Relaxed structures from a DFT study of Sc on Ga's site at the threading edge (a-type) dislocation in GaN (P63mc)

They can include metastable forms and reference structures, such as a clean host or a free molecule. Learned potentials proposed many of the starting structures, and made any amorphous part.

The defect in the dipole's cell (Ga339N340Sc, charge -2), relaxed in r2SCAN:
680
Lattice="27.1054 0 -0.0001 1.511 27.6512 -0.0001 0 0 10.3674" pbc="T T T"
Ga 19.52 1.545 -0.001
Ga 16.189 1.607 0.002
Ga 12.818 1.771 0.003
Ga 26.247 1.754 -0.001
Ga 2.555 1.94 0
Ga 9.425 1.951 0.002
Ga 17.882 4.287 0.001
Ga 21.16 4.274 -0.001
Ga 14.593 4.382 0
Ga 4.12 4.736 0.002
Ga 7.866 4.755 0.003
Ga 19.521 7.009 0.002
Ga 22.718 7.032 0
Ga 16.334 7.072 0.002
Ga 13.167 7.208 0.001
Ga 10.042 7.402 0.001
Ga 17.973 9.804 0.006
Ga 21.073 9.771 0.003
Ga 24.164 9.849 0.002
Ga 14.91 9.941 0.007
Ga 27.193 10.044 0.002
Ga 11.896 10.131 0.007
Ga 8.968 10.416 0.002
Ga 19.518 12.542 0.004
Ga 22.58 12.564 -0.001
Ga 16.495 12.69 0.007
Ga 13.502 12.897 0.008
Ga 1.442 13.058 -0.001
Ga 10.527 13.124 0.008
Ga 4.451 13.266 0.003
Ga 7.514 13.286 0.006
Ga 18.052 15.42 0.007
Ga 15.079 15.666 0.01
Ga 12.08 15.864 0.011
Ga 2.896 15.974 0.002
Ga 9.047 16.015 0.01
Ga 5.969 16.056 0.006
Ga 16.733 18.414 0.023
Ga 13.698 18.605 0.014
Ga 10.621 18.748 0.012
Ga 4.381 18.797 0.004
Ga 7.507 18.817 0.008
Ga 18.849 21.109 0.001
Ga 15.562 21.289 0.009
Ga 9.113 21.547 0.006
Ga 12.327 21.452 0.009
Ga 5.897 21.563 0.003
Ga 21.029 23.686 0.004
Ga 17.518 23.894 0.011
Ga 14.135 24.081 0.007
Ga 10.803 24.234 0.005
Ga 4.202 24.25 -0.001
Ga 7.506 24.292 0.003
Ga 19.345 26.483 0.001
Ga 15.936 26.663 0.005
Ga 26.141 26.665 -0.001
Ga 2.445 26.848 0
Ga 12.549 26.844 0.005
Ga 5.835 27.001 0
Ga 9.173 27 0.002
N 22.48 18.088 1.85
N 21.076 9.773 1.947
N 24.17 9.852 1.945
N 27.21 10.052 1.944
N 3.035 10.377 1.927
N 8.942 10.42 1.931
N 5.988 10.652 1.906
N 19.523 12.548 1.939
N 22.576 12.567 1.933
N 16.498 12.692 1.947
N 25.583 12.769 1.936
N 1.437 13.066 1.938
N 10.531 13.135 1.946
N 4.438 13.293 1.934
N 7.526 13.314 1.937
N 21.043 15.259 1.915
N 18.037 15.405 1.936
N 24.027 15.461 1.915
N 26.978 15.78 1.934
N 2.89 15.988 1.94
N 9.056 16.031 1.948
N 5.971 16.068 1.945
N 19.588 18.028 1.875
N 25.372 18.498 1.927
N 1.297 18.696 1.939
N 4.39 18.802 1.947
N 18.569 21.194 1.904
N 23.578 21.216 1.854
N 26.649 21.363 1.922
N 2.713 21.494 1.945
N 19.52 1.528 1.965
N 16.191 1.587 1.968
N 22.857 1.573 1.965
N 26.252 1.732 1.963
N 12.813 1.753 1.967
N 2.561 1.919 1.967
N 9.419 1.934 1.969
N 5.994 2.097 1.975
N 17.881 4.276 1.962
N 21.163 4.262 1.961
N 24.47 4.335 1.961
N 14.587 4.372 1.965
N 0.728 4.499 1.964
N 11.242 4.54 1.967
N 4.165 4.714 1.973
N 7.819 4.734 1.975
N 19.523 7.005 1.957
N 22.731 7.027 1.955
N 16.322 7.071 1.959
N 25.953 7.143 1.956
N 13.12 7.212 1.961
N 2.091 7.363 1.954
N 9.892 7.417 1.958
N 5.211 7.8 1.956
N 6.779 7.811 1.957
N 17.975 9.809 1.951
N 14.904 9.949 1.953
N 11.877 10.145 1.952
N 13.507 12.914 1.953
N 15.079 15.682 1.953
N 12.084 15.879 1.952
N 16.696 18.437 1.958
N 13.678 18.621 1.955
N 7.511 18.822 1.952
N 10.618 18.758 1.955
N 15.461 21.309 1.951
N 9.108 21.544 1.957
N 12.295 21.455 1.958
N 5.91 21.558 1.954
N 21.036 23.627 1.983
N 17.479 23.907 1.975
N 24.584 23.911 1.961
N 14.114 24.073 1.966
N 27.98 24.096 1.955
N 4.21 24.235 1.959
N 10.797 24.221 1.965
N 7.507 24.278 1.962
N 19.347 26.456 1.973
N 22.717 26.457 1.969
N 15.925 26.648 1.969
N 26.151 26.644 1.962
N 2.452 26.825 1.962
N 12.544 26.825 1.967
N 5.834 26.978 1.966
N 9.176 26.978 1.968
Ga 22.435 19.887 2.534
Ga 17.85 0.664 2.593
Ga 21.192 0.663 2.591
Ga 14.466 0.832 2.596
Ga 24.587 0.825 2.592
Ga 0.891 1.008 2.593
Ga 11.08 1.011 2.596
Ga 4.309 1.181 2.592
Ga 7.678 1.182 2.593
Ga 16.217 3.433 2.595
Ga 19.519 3.373 2.594
Ga 22.828 3.417 2.592
Ga 12.879 3.591 2.596
Ga 26.184 3.566 2.593
Ga 2.482 3.756 2.597
Ga 9.497 3.774 2.599
Ga 5.994 3.974 2.599
Ga 17.908 6.117 2.596
Ga 21.133 6.101 2.594
Ga 14.685 6.213 2.596
Ga 24.371 6.173 2.593
Ga 0.527 6.332 2.592
Ga 11.448 6.378 2.595
Ga 3.816 6.533 2.595
Ga 8.175 6.555 2.597
Ga 19.519 8.843 2.598
Ga 16.4 8.911 2.601
Ga 22.649 8.864 2.596
Ga 25.757 8.977 2.597
Ga 13.322 9.053 2.602
Ga 1.699 9.186 2.599
Ga 10.291 9.247 2.603
Ga 4.61 9.554 2.594
Ga 7.377 9.571 2.595
Ga 17.977 11.642 2.599
Ga 21.057 11.603 2.594
Ga 24.134 11.684 2.593
Ga 14.941 11.792 2.601
Ga 27.152 11.894 2.592
Ga 11.945 11.997 2.6
Ga 3.007 12.197 2.595
Ga 8.972 12.24 2.599
Ga 5.987 12.407 2.598
Ga 19.508 14.368 2.593
Ga 22.584 14.385 2.586
Ga 16.492 14.528 2.6
Ga 25.585 14.604 2.585
Ga 13.523 14.766 2.601
Ga 1.439 14.899 2.591
Ga 10.528 14.968 2.601
Ga 4.447 15.097 2.598
Ga 7.507 15.119 2.601
Ga 21.042 17.053 2.57
Ga 18.061 17.229 2.602
Ga 24.021 17.279 2.582
Ga 15.13 17.535 2.607
Ga 26.945 17.62 2.586
Ga 12.112 17.719 2.602
Ga 2.868 17.813 2.594
Ga 5.955 17.89 2.597
Ga 9.051 17.855 2.601
Ga 16.958 20.281 2.605
Ga 25.181 20.332 2.589
Ga 1.161 20.525 2.582
Ga 13.836 20.458 2.596
Ga 4.326 20.632 2.59
Ga 10.68 20.591 2.596
Ga 7.506 20.653 2.594
Ga 19.112 22.924 2.607
Ga 22.933 22.922 2.588
Ga 15.738 23.126 2.595
Ga 26.343 23.168 2.579
Ga 2.577 23.321 2.586
Ga 12.419 23.286 2.594
Ga 5.869 23.392 2.591
Ga 9.139 23.379 2.594
Ga 21.033 25.526 2.591
Ga 17.585 25.73 2.596
Ga 24.481 25.733 2.588
Ga 14.194 25.905 2.595
Ga 27.895 25.923 2.588
Ga 4.173 26.073 2.59
Ga 7.505 26.122 2.592
Ga 10.83 26.062 2.594
Sc 19.915 19.883 2.713
N 22.39 19.811 4.366
N 17.912 6.122 4.549
N 21.127 6.109 4.548
N 14.709 6.215 4.549
N 24.347 6.18 4.546
N 0.446 6.326 4.542
N 11.532 6.367 4.546
N 3.561 6.495 4.524
N 8.437 6.516 4.526
N 19.515 8.837 4.542
N 16.402 8.9 4.544
N 22.642 8.858 4.539
N 13.337 9.037 4.543
N 25.741 8.966 4.537
N 1.663 9.166 4.534
N 10.331 9.224 4.539
N 4.539 9.54 4.506
N 7.452 9.557 4.508
N 17.966 11.623 4.539
N 21.056 11.588 4.533
N 24.14 11.668 4.531
N 14.928 11.767 4.542
N 27.163 11.872 4.532
N 11.938 11.974 4.544
N 3.006 12.19 4.526
N 8.977 12.233 4.531
N 5.989 12.37 4.517
N 19.496 14.342 4.524
N 22.589 14.365 4.516
N 16.465 14.493 4.537
N 25.607 14.574 4.522
N 13.504 14.738 4.545
N 1.453 14.882 4.53
N 10.516 14.953 4.541
N 4.457 15.078 4.531
N 7.499 15.099 4.535
N 21.025 17.034 4.488
N 18.01 17.176 4.526
N 24.037 17.239 4.502
N 15.107 17.507 4.548
N 26.954 17.601 4.525
N 12.095 17.701 4.548
N 2.875 17.799 4.535
N 9.04 17.842 4.544
N 5.954 17.879 4.54
N 25.172 20.332 4.53
N 1.168 20.523 4.537
N 4.328 20.632 4.544
N 7.5 20.652 4.548
N 26.344 23.193 4.548
N 17.845 0.69 4.561
N 21.194 0.689 4.559
N 14.465 0.86 4.559
N 24.587 0.858 4.555
N 0.89 1.041 4.556
N 11.079 1.04 4.56
N 4.313 1.215 4.562
N 7.673 1.215 4.564
N 19.518 3.39 4.555
N 22.826 3.439 4.553
N 16.218 3.451 4.556
N 12.887 3.608 4.556
N 26.175 3.589 4.553
N 2.468 3.774 4.561
N 9.512 3.788 4.563
N 5.995 4.037 4.575
N 19.625 19.782 4.601
N 16.863 20.278 4.551
N 13.795 20.452 4.552
N 10.662 20.588 4.551
N 19.137 22.937 4.577
N 22.913 22.957 4.553
N 15.729 23.153 4.566
N 2.579 23.34 4.55
N 12.411 23.304 4.56
N 5.869 23.406 4.552
N 9.135 23.392 4.555
N 21.028 25.553 4.568
N 17.584 25.756 4.563
N 24.481 25.766 4.555
N 14.189 25.938 4.56
N 27.897 25.958 4.552
N 4.177 26.103 4.556
N 7.504 26.143 4.557
N 10.824 26.089 4.56
Ga 4.884 7.715 5.09
Ga 7.109 7.731 5.092
Ga 22.445 18.132 5.134
Ga 23.413 21.125 5.138
Ga 19.52 1.543 5.183
Ga 16.189 1.606 5.185
Ga 22.857 1.595 5.182
Ga 12.816 1.774 5.187
Ga 26.248 1.757 5.183
Ga 2.556 1.943 5.184
Ga 9.423 1.954 5.186
Ga 5.994 2.131 5.182
Ga 17.882 4.286 5.184
Ga 21.16 4.274 5.183
Ga 24.462 4.349 5.181
Ga 14.593 4.381 5.184
Ga 0.708 4.51 5.179
Ga 11.262 4.546 5.181
Ga 4.12 4.737 5.185
Ga 7.865 4.756 5.187
Ga 19.522 7.008 5.186
Ga 22.717 7.031 5.184
Ga 16.334 7.07 5.186
Ga 25.908 7.143 5.181
Ga 13.166 7.206 5.184
Ga 1.944 7.351 5.182
Ga 10.042 7.402 5.185
Ga 17.973 9.802 5.19
Ga 21.073 9.77 5.187
Ga 24.163 9.848 5.186
Ga 14.907 9.935 5.191
Ga 27.194 10.041 5.186
Ga 11.895 10.13 5.191
Ga 3.011 10.375 5.182
Ga 8.968 10.416 5.186
Ga 5.989 10.575 5.173
Ga 19.519 12.542 5.188
Ga 22.578 12.565 5.183
Ga 16.487 12.676 5.192
Ga 25.592 12.756 5.182
Ga 13.499 12.894 5.191
Ga 1.443 13.056 5.182
Ga 10.526 13.123 5.191
Ga 4.451 13.265 5.187
Ga 7.514 13.285 5.189
Ga 21.037 15.272 5.171
Ga 18.026 15.391 5.191
Ga 24.033 15.452 5.175
Ga 15.071 15.663 5.19
Ga 26.983 15.767 5.175
Ga 12.075 15.862 5.194
Ga 2.898 15.972 5.186
Ga 9.044 16.014 5.193
Ga 5.969 16.055 5.19
Ga 19.574 18.062 5.207
Ga 16.703 18.428 5.176
Ga 25.347 18.486 5.153
Ga 13.675 18.609 5.195
Ga 1.289 18.687 5.181
Ga 10.611 18.749 5.195
Ga 4.386 18.797 5.188
Ga 7.505 18.817 5.191
Ga 18.569 21.116 5.215
Ga 15.427 21.317 5.203
Ga 26.627 21.362 5.185
Ga 2.705 21.501 5.184
Ga 9.1 21.55 5.191
Ga 12.279 21.46 5.194
Ga 5.904 21.565 5.188
Ga 21.021 23.65 5.184
Ga 17.491 23.912 5.193
Ga 24.57 23.92 5.176
Ga 14.114 24.099 5.191
Ga 27.972 24.122 5.18
Ga 10.794 24.241 5.189
Ga 4.208 24.257 5.183
Ga 7.505 24.296 5.186
Ga 19.343 26.477 5.183
Ga 22.717 26.476 5.18
Ga 15.929 26.67 5.19
Ga 26.146 26.67 5.183
Ga 2.449 26.855 5.184
Ga 12.543 26.851 5.188
Ga 5.836 27.005 5.184
Ga 9.171 27.003 5.186
N 19.52 1.526 7.149
N 22.856 1.572 7.148
N 26.251 1.73 7.147
N 17.881 4.276 7.146
N 21.162 4.261 7.145
N 24.469 4.335 7.145
N 14.587 4.371 7.148
N 0.727 4.499 7.148
N 19.523 7.006 7.141
N 22.731 7.028 7.139
N 16.323 7.071 7.143
N 25.952 7.144 7.14
N 13.12 7.212 7.145
N 2.091 7.363 7.138
N 9.892 7.417 7.142
N 5.21 7.8 7.14
N 6.779 7.811 7.141
N 17.976 9.81 7.135
N 21.076 9.775 7.131
N 14.904 9.949 7.138
N 24.169 9.855 7.129
N 11.877 10.145 7.136
N 27.21 10.052 7.128
N 3.034 10.376 7.111
N 8.941 10.419 7.115
N 5.987 10.651 7.09
N 19.524 12.553 7.123
N 22.573 12.575 7.117
N 16.498 12.694 7.133
N 25.583 12.771 7.121
N 13.506 12.913 7.136
N 1.436 13.065 7.121
N 10.531 13.135 7.13
N 4.438 13.293 7.118
N 7.526 13.314 7.12
N 21.036 15.281 7.092
N 18.036 15.412 7.125
N 24.025 15.464 7.107
N 15.077 15.68 7.136
N 26.978 15.78 7.118
N 12.082 15.878 7.136
N 2.889 15.989 7.124
N 9.055 16.03 7.132
N 5.97 16.068 7.129
N 19.562 18.077 7.124
N 22.482 18.123 7.06
N 16.679 18.438 7.126
N 25.376 18.495 7.096
N 13.67 18.623 7.14
N 1.296 18.696 7.122
N 4.389 18.802 7.131
N 7.509 18.822 7.136
N 10.614 18.759 7.138
N 23.499 21.169 7.091
N 26.622 21.353 7.136
N 2.703 21.492 7.136
N 9.104 21.544 7.144
N 12.286 21.456 7.147
N 5.906 21.558 7.14
N 24.579 23.902 7.142
N 27.976 24.092 7.141
N 4.208 24.234 7.144
N 10.796 24.221 7.149
N 7.506 24.278 7.147
N 26.148 26.64 7.147
N 2.45 26.824 7.146
N 16.191 1.586 7.151
N 12.813 1.752 7.151
N 2.561 1.918 7.151
N 9.419 1.934 7.154
N 5.994 2.097 7.159
N 11.242 4.54 7.151
N 4.165 4.714 7.157
N 7.819 4.734 7.159
N 18.519 21.167 7.162
N 15.44 21.31 7.158
N 21.027 23.623 7.158
N 17.483 23.895 7.157
N 14.113 24.074 7.152
N 19.345 26.454 7.155
N 22.715 26.452 7.151
N 15.927 26.644 7.154
N 12.544 26.825 7.152
N 5.833 26.978 7.151
N 9.176 26.978 7.153
Ga 19.893 19.937 7.595
Ga 22.133 19.96 7.607
Ga 21.041 17.085 7.739
Ga 24.013 17.298 7.737
Ga 25.11 20.313 7.746
Ga 22.919 22.92 7.75
Ga 17.849 0.663 7.776
Ga 21.191 0.66 7.774
Ga 14.467 0.829 7.78
Ga 24.586 0.823 7.775
Ga 0.89 1.007 7.777
Ga 11.08 1.011 7.781
Ga 4.308 1.18 7.776
Ga 7.677 1.182 7.777
Ga 16.217 3.432 7.778
Ga 19.519 3.372 7.777
Ga 22.828 3.416 7.776
Ga 12.88 3.59 7.779
Ga 26.183 3.565 7.776
Ga 2.481 3.756 7.781
Ga 9.497 3.774 7.783
Ga 5.994 3.974 7.783
Ga 17.908 6.117 7.78
Ga 21.133 6.101 7.778
Ga 14.686 6.213 7.78
Ga 24.371 6.173 7.777
Ga 0.526 6.332 7.776
Ga 11.448 6.378 7.779
Ga 3.816 6.533 7.778
Ga 8.175 6.555 7.781
Ga 19.519 8.844 7.781
Ga 16.401 8.912 7.784
Ga 22.648 8.865 7.78
Ga 25.755 8.978 7.78
Ga 13.322 9.054 7.786
Ga 1.699 9.186 7.783
Ga 10.291 9.246 7.786
Ga 4.609 9.554 7.778
Ga 7.377 9.57 7.779
Ga 17.978 11.645 7.783
Ga 21.056 11.606 7.777
Ga 24.131 11.688 7.776
Ga 14.941 11.793 7.786
Ga 27.151 11.895 7.776
Ga 11.945 11.996 7.784
Ga 3.006 12.197 7.778
Ga 8.972 12.24 7.783
Ga 5.987 12.406 7.781
Ga 19.511 14.377 7.774
Ga 22.574 14.397 7.765
Ga 16.492 14.531 7.785
Ga 25.583 14.607 7.769
Ga 13.522 14.764 7.784
Ga 1.437 14.899 7.773
Ga 10.527 14.968 7.784
Ga 4.446 15.098 7.781
Ga 7.506 15.119 7.784
Ga 18.039 17.24 7.78
Ga 15.123 17.534 7.781
Ga 26.94 17.622 7.763
Ga 12.108 17.718 7.786
Ga 2.866 17.813 7.776
Ga 5.953 17.89 7.781
Ga 9.049 17.855 7.784
Ga 16.936 20.259 7.796
Ga 1.143 20.521 7.772
Ga 13.826 20.456 7.789
Ga 4.319 20.631 7.776
Ga 10.675 20.591 7.784
Ga 7.502 20.653 7.78
Ga 19.133 22.91 7.78
Ga 15.741 23.126 7.779
Ga 26.334 23.164 7.764
Ga 2.573 23.32 7.771
Ga 12.419 23.287 7.779
Ga 5.867 23.392 7.776
Ga 9.138 23.38 7.778
Ga 21.03 25.524 7.768
Ga 17.588 25.72 7.78
Ga 24.477 25.726 7.771
Ga 14.195 25.904 7.781
Ga 27.892 25.919 7.773
Ga 4.171 26.072 7.775
Ga 7.504 26.121 7.776
Ga 10.83 26.062 7.779
N 17.844 0.693 9.744
N 21.195 0.693 9.741
N 14.467 0.854 9.743
N 24.586 0.854 9.738
N 0.888 1.036 9.74
N 11.082 1.034 9.745
N 4.312 1.212 9.746
N 7.674 1.212 9.748
N 19.518 3.392 9.738
N 22.827 3.44 9.737
N 16.217 3.452 9.739
N 12.888 3.606 9.74
N 26.175 3.587 9.737
N 2.467 3.772 9.745
N 9.513 3.786 9.747
N 17.911 6.123 9.733
N 21.127 6.11 9.731
N 14.709 6.215 9.733
N 24.347 6.18 9.729
N 0.446 6.326 9.726
N 11.533 6.367 9.73
N 3.56 6.495 9.708
N 8.438 6.516 9.71
N 19.515 8.838 9.726
N 16.402 8.902 9.728
N 22.643 8.859 9.723
N 13.339 9.04 9.727
N 25.741 8.967 9.72
N 1.662 9.168 9.717
N 10.332 9.225 9.723
N 4.539 9.541 9.69
N 7.453 9.558 9.692
N 17.966 11.626 9.722
N 21.056 11.59 9.717
N 24.142 11.669 9.714
N 14.934 11.777 9.727
N 27.159 11.879 9.717
N 11.941 11.976 9.727
N 3.004 12.192 9.71
N 8.978 12.234 9.715
N 5.989 12.371 9.701
N 19.498 14.343 9.706
N 22.591 14.363 9.697
N 16.487 14.519 9.723
N 25.595 14.593 9.707
N 13.513 14.743 9.729
N 1.448 14.886 9.713
N 10.52 14.955 9.725
N 4.455 15.08 9.715
N 7.5 15.101 9.719
N 21.043 16.998 9.654
N 18.07 17.235 9.707
N 24.004 17.285 9.671
N 15.14 17.514 9.73
N 26.932 17.607 9.709
N 12.112 17.705 9.732
N 2.865 17.802 9.719
N 9.046 17.844 9.729
N 5.952 17.881 9.725
N 20.251 19.858 9.709
N 21.827 19.87 9.679
N 17.106 20.242 9.746
N 24.97 20.299 9.699
N 13.883 20.448 9.745
N 28.205 20.518 9.725
N 4.307 20.632 9.73
N 10.691 20.587 9.738
N 7.503 20.653 9.734
N 19.198 22.948 9.747
N 22.869 22.962 9.723
N 15.768 23.133 9.748
N 26.313 23.177 9.731
N 2.567 23.334 9.733
N 12.427 23.296 9.743
N 5.866 23.403 9.736
N 9.14 23.389 9.739
N 21.031 25.573 9.747
N 17.595 25.743 9.747
N 24.473 25.757 9.738
N 14.199 25.924 9.745
N 27.89 25.946 9.737
N 4.174 26.097 9.74
N 7.505 26.14 9.741
N 10.828 26.083 9.744
N 5.995 4.035 9.758
Ga 4.884 7.716 10.274
Ga 7.11 7.731 10.276
Ga 19.654 18.086 10.342
Ga 22.416 18.112 10.31
Ga 23.231 21.132 10.321
Ga 26.52 21.337 10.347
Ga 22.857 1.597 10.366
Ga 5.994 2.128 10.366
Ga 24.462 4.35 10.365
Ga 0.708 4.509 10.363
Ga 11.263 4.546 10.365
Ga 25.908 7.144 10.365
Ga 1.944 7.353 10.366
Ga 3.011 10.376 10.366
Ga 5.989 10.575 10.357
Ga 25.587 12.765 10.364
Ga 21.04 15.255 10.362
Ga 24.019 15.47 10.351
Ga 26.981 15.77 10.361
Ga 25.332 18.48 10.355
Ga 1.276 18.684 10.366
Ga 2.669 21.494 10.364
Ga 24.551 23.91 10.365
Ga 27.957 24.106 10.364
Ga 22.718 26.484 10.365
